Calculated properties

formula & symmetry & system & method & remark & principal ⁷⁵As hyperfine value (smallest in size) [MHz] & principal ⁷⁵As hyperfine value (middle in size) [MHz] & principal ⁷⁵As hyperfine value (largest in size) [MHz] \\
\hline
zinc-blende GaAs & F-43m & Ga antisite on the As site paired with a N atom occupying an As lattice site, charge +1, spin 1/2, about C1 symmetry, nucleus: As with 4 Ga at 2.44 to 2.54 Å, 3.83 Å from the atom with the most spin & HSE06 hybrid DFT & the isotropic part lacks core polarization; in a test radical the isotropic part was over 25% off the all-electron value & 25.7 & 27.6 & 86.8 \\